r²SCAN on r²SCAN+rVV10 geometries predicts that a vacuum-separated ZrO2 (010) slab containing 6 cation planes and constructed from the non-centrosymmetric orthorhombic structure (space group Pca2_1) (polar axis c, 2×1 cell, bare, doped with 2 Al for Zr and 1 O vacancy per 54 Å² cell, dopants in the outermost cation layer) (remark: not checked against measurements) has a solution energy (taking up corundum and giving off monoclinic ZrO2) of 0.187 eV per Al and a change on doping in the vacuum-level step (face near the dopants minus far face) of -0.56 eV.